compound & symmetry & case & theory & remark & result \\
\hline
amorphous HfO₂ with 6.7 OH groups/nm² & - & surface Hf atom (bonded to 6 O, and to O of the adsorbate; 3.0 Å below the adsorbate-free surface's top heavy atom) beside the adsorbed product of the step O-H* + Ti(OiPr)4 → O-Ti(OiPr)3* + iPrOH, adsorbed at an areal density of 0.84/nm² & PBEsol ΔSCF on r2SCAN+rVV10 geometries & its lab check passed, but had no case like this; one small patch, and a learned potential made the glass; the product may have lower forms; less sure for a transition metal in a compound & Hf 4f7/2 binding energy shift relative to the substrate peak 0.40 eV \\
non-crystalline In–Ga–Zn oxide with [In]:[Ga]:[Zn] = 3:2:1 & - & O atom (bonded to 1 In, 1 Ga and 1 Zn; 2.57 Å from the defect) at an O vacancy (charge 0; the missing O was bonded to 1 In, 1 Ga and 1 Zn; nearest metals In at 1.8 Å, Ga at 2.5 Å, Zn at 2.6 Å, Zn at 2.7 Å and In at 3.3 Å) & LAK on r2SCAN geometries & such values missed their lab check; a learned potential made the glass; it may ionize in a larger cell & ¹⁷O quadrupole coupling constant (C_Q) 4.67 MHz \\
OH-terminated α-cristobalite SiO₂(101) with 4.9 single Si-OH groups per nm² & - & band of the umbrella of CH3 bonded to Si (3 modes per cell) at the reacting site after the step O-H* + SiMe3(NMe2) → O-SiMe3* + HNMe2, computational cell 1.6 nm² in area & DFT-PBEsol & not checked against measurements; the product may have lower forms; rough, from few k-points & IR intensity per cell summed over both in-plane directions 120 km/mol \\
Si2CN4 & Aea2 & Nb on Si's site & DFT (r2SCAN) & - & Bader charge of the Nb atom in charge state +1 2.53 e; Bader charge of the Nb atom in charge state 0 2.21 e; Bader charge of the Nb atom in charge state -1 1.86 e; Bader charge of the Nb atom in charge state -2 1.98 e \\
reaction Rh(acac)(CO)2* + H* → Rh(CO)2* + Hacac* on Rh(100) & - & Hacac: acetylacetone (enol), acac: acetylacetonate & RPBE//rev-vdW-DF2 & DFT didn't follow the whole path & activation energy Ea (reference: reactants adsorbed separately) 1.46 eV \\
monoclinic gallium oxide & - & Ca_Ga–Liᵢ, charge +1, spin 1/2, on the Ga site with 6 O at a mean 2.00 Å, about C1 symmetry, nucleus: Ga with 6 O at 1.94 to 2.07 Å, 2.07 Å from the atom with the most spin & PBEsol on HSE06 geometries & - & ⁶⁹Ga quadrupole coupling constant 11.4 MHz; site spin magnetisation (Voronoi-cell integration) -0.004 electrons \\
zinc blende ZnS & - & Al_Zn–V_S, charge -1, atom: Al with 3 S at 2.32 to 2.43 Å and 1 Zn at 2.49 Å, part of the defect & PBEsol ΔSCF on r2SCAN geometries & such values missed their lab check, which had only other elements & Al 2p core-level shift with respect to Al_Zn in the +1 charge state -1.61 eV \\
glassy TiSi₂O₆ & - & one Cl2 molecule, at one cell's bottleneck, in a ring of 7 Si and 7 O atoms, centred 1.69 Å from the nearest atom of the undisturbed glass, closest contact Cl to O 2.75 Å & r2SCAN+rVV10 & not checked against measurements; a learned potential made the glass; for the intact gas, which may also react with the glass & gas permeation barrier, taken as the maximum insertion energy along the easiest path through the glass with respect to the free gas 1.63 eV; bottleneck energy of the easiest diffusion path through the glass, relative to the most stable site 2.34 eV; zero-point contribution to the permeation barrier 0.05 eV \\
aqueous cleavage of the Si-H bond of SiH2(CH3)-H (a cluster model of hydrogen-rich SiC or SiCO) by F⁻ & - & 3 additional explicit water molecules, 1 M etchant, associative mechanism & ωB97M-V/SMD//B3LYP-D4 & this method missed its lab check & ΔEel(separated reactants → reactant complex) -15.2 kJ mol⁻¹; ΔE‡_el (separated reactants → TS1, Si-F bond formation) 15.7 kJ mol⁻¹; adduct-intermediate electronic energy measured from the reactants at infinite separation 4.7 kJ mol⁻¹; TS2 electronic energy referenced to the free reactants (Si-H bond-breaking and H-transfer step) 62.1 kJ mol⁻¹; Eel(product complex) − Eel(separated reactants) -53.3 kJ mol⁻¹ \\
homogeneous gas reaction in which YCl₃ and SiH₂I₂ swap ligands to yield YCl₂I and SiH₂ClI & - & - & CCSD(T)//ωB97X-D3(BJ) & not checked against measurements; its basis overbinds saddles with such heavy atoms, so the barrier is probably too low & H(TS) − H(separated reactants) at 298 K on the singlet (S = 0) surface 7.9 kJ mol⁻¹ \\
2-atom Nb cluster on CH₃-terminated Si(111), with one CH₃ per top-layer Si atom & - & most stable configuration found, no reaction with the surface & HSE06+D3(BJ)//r2SCAN+rVV10 & the same calculation in r2SCAN+rVV10 missed its lab check; an atom lies within the surface; includes the cost of raising sunken adatoms to the surface; rests on an intact structure that is metastable against reacting with the surface & binding energy per atom relative to isolated adatoms (positive = bound) -0.87 eV; energy required to detach a single atom from the cluster onto the bare surface as an isolated adatom -1.75 eV \\
rhombohedral indium gallium zinc oxide & R3m & Pb_Ga, ordered host, defect charge +1, carrier scattering of phonons omitted, direction-averaged & r2SCAN + T-matrix and Boltzmann transport & this method missed its lab check on dopants that give free carriers; the defect's scattering is probably a little low; the real, disordered material conducts heat much less well & lattice thermal conductivity (LTC) with 1 × 10^17 defects/cm^3 at T = 300 K 24.0 W/m-K; lattice thermal conductivity at 300 K for a defect concentration of 1 × 10¹⁸ cm⁻³ 23.9 W/m-K; phononic thermal conductivity at 300 K with 1 × 10¹⁹ defects per cubic centimetre 22.9 W/m-K; phononic thermal conductivity at 300 K with 1 × 10²⁰ defects per cubic centimeter 18.1 W/m-K; κ_lat(300 K) at a defect concentration of 1×10²¹ cm⁻³ 9.89 W/m-K \\
tetragonal hafnium silicate & I4₁/amd & Zn_Hf, charge -1, spin 1/2, about Cs symmetry, nucleus: O with 1 Si at 1.62 Å, 1 Hf at 2.16 Å and 1 Zn at 2.16 Å, 2.59 Å from the atom with the most spin & hybrid DFT (HSE06) & this charge is never the stable one & principal component of A(¹⁷O) with the smallest absolute value -7.33 MHz; oxygen-17 hyperfine interaction tensor eigenvalue with the middle absolute value -7.41 MHz; ¹⁷O A-tensor eigenvalue of largest magnitude -18.5 MHz; core-polarisation term of the isotropic ¹⁷O HFCC 2.61 MHz \\
bare (0001) surface of β-Si₃N₄ & - & band of the Si-N stretch of N bonded to two C and Si (mixed with the symmetric N-C stretch of CH3 bonded to N; one mode per cell) at the reacting site after the step SiMe3(NMe2) → SiMe3* + NMe2*, computational cell 1.5 nm² in area & r2SCAN+rVV10 & the product may have lower forms & mean length of the bonds involved in the stretch 1.700 Å; bond-projected interatomic force constant in Cartesian coordinates 22.7 eV/Å²; proportion of the band due to the named motion 42 % \\
a-InGaO (In:Ga = 2:1) & - & In atom (bonded to 5 O and 1 H; to 6 O without the defect; 2.17 Å from the defect) at an O vacancy holding one H (charge +1; as H on metal; the missing O was bonded to 2 In and 1 Ga; nearest metals Ga at 1.9 Å, In at 2.1 Å, In at 2.2 Å, In at 3.4 Å and In at 3.6 Å) & DFT (r2SCAN) & such values missed their lab check, which had only other elements; a learned potential made the glass & ¹¹⁵In nuclear quadrupole coupling constant (C_Q) -321 MHz; EFG asymmetry parameter η 0.34 \\
bixbyite In2O3 & Ia-3 & Zr on In's site next to interstitial O, charge 0, spin 1/2, on the In site with 6 O at a mean 2.19 Å, about C1 symmetry, nucleus: In with 6 O at 2.09 to 2.22 Å, 3.8 Å from the atom with the most spin & hybrid DFT (HSE06) & this charge is never the stable one; the isotropic part lacks core polarization & Fermi contact hyperfine parameter a of ¹¹⁵In -42.7 MHz; ¹¹⁵In dipolar hyperfine coupling T (A∥ = A_iso + 2T) 3.02 MHz \\
the transition state of the gas-phase protolysis AlH(CH3)F + HF → AlHF2 + CH4 & - & singlet path & ωB97X-D3(BJ) & - & r_Al–C (breaking bond) 2.04 Å; Al-C Mayer bond order (breaking bond) 0.83; r_H–F (breaking bond) 1.05 Å; H-F Mayer bond order (breaking bond) 0.61; bond-forming Al···F distance 1.93 Å; Mayer bond order of the forming Al-F bond 0.47 \\
one Sb atom filling a monovacancy 0.7 Å beneath the Mo(111) surface & - & Sb does not stay on-site when relaxed & rev-vdW-DF2 & - & height of the antimony atom over the uppermost atoms of the pristine surface 0.16 Å; off-center displacement of Sb 0.89 Å; shortest Sb–Mo distance 2.74 Å; Bader charge on Sb -0.40 e; largest shift in a host atom's position 0.17 Å \\
thermal ALD of Ni2Al3 on Al-terminated Ni2Al3(10-11) from Ni(tmeda)Cl2, then Al(CH3)3, then H2 & - & doses: 10 Pa for 2 s then 100 Pa for 10 s then 100 Pa for 10 s, with 5 s purges, tmeda: tetramethylethylenediamine & a mean-field microkinetic model on r2SCAN+rVV10//rev-vdW-DF2 (worse than guessing on published processes) & this model missed its lab check; the precursor already loosens a ligand as it lands; the model has no sink for the precursor's carbon, so any that stays limits growth; the precursor may be bound too weakly, as this method favours another spin; no growth of Ni2Al3, with solid C favoured; that may be false, as this functional puts deposition too far uphill & net Al growth per cycle at 100 °C 0.016 atoms/nm²; net Ni growth per cycle at 100 °C 0.036 atoms/nm² \\
reactant complex of the gas-phase reaction Mo(MeCp)(CO)(NO) + SiH(OSiH3)3 → MoH(Si(OSiH3)3)(MeCp)(CO)(NO) & - & singlet; second reactant: a molecular model of a hydride; surface modeled: silica & PW6B95-D3(BJ)//ωB97X-D3(BJ) & not checked against measurements & enthalpy relative to the separated reactants at 298 K -159.0 kJ mol⁻¹ \\
Ge(111) surface with each topmost Ge atom bonded to one H atom & - & etch step (*Ge)SiF3 + HF(g) + H2O(g) → *GeH + H2O(g) + SiF4(g) (HF breaking the last Si-Ge back bond, with H2O as the proton's relay), simulation box with 1.25 nm² in-plane area & r2SCAN+rVV10 & not checked against measurements; other bonds change too & reaction energy from separated reactants to separated products -1.12 eV; reaction energy ΔEr (free reactants to adsorbed products, desorption excluded) -1.57 eV; E_des (both gaseous products together) 0.45 eV \\
adsorbed Si₂H₆ → adsorbed SiH₃SiH₂ + adsorbed H on Ru(101̄5) bearing 2.4 Me-amd ligands per nm² & - & 1.69 nm² cell, Me-amd: N,N'-dimethylacetamidinate & rev-vdW-DF2 & not checked against measurements; an adsorbate has partly split; an adsorbed state may be short-lived; it may split as it lands & surface reaction energy ΔE, each adsorbate in its own cell -0.53 eV \\
P vacancy near the interface between Al₂O₃ and In-terminated InP(001) & - & depth 2.0 Å into InP from interface 1 (top cation-terminated InP(001)/Al₂O₃ interface), bonded to 4 In & DFT (r2SCAN) & one site in one model; includes a wider rearrangement of the stack; a charge may be bound only by the small cell; the same calculation in HSE06 missed its lab check & effective correlation energy U_eff at charge state +1 1.77 eV \\
wurtzite aluminum nitride & P6₃mc & Cr_Al, charge -2, spin 5/2, about C3v symmetry, nucleus: Al with 4 N at 1.81 to 1.92 Å, 3.09 Å from the atom with the most spin, mean of 6 alike & r2SCAN on HSE06 geometries & the isotropic part lacks core polarization & isotropic component of the aluminum-27 hyperfine interaction 2.17 MHz; ²⁷Al anisotropic hyperfine constant b (A∥ = a + 2b) 0.55 MHz \\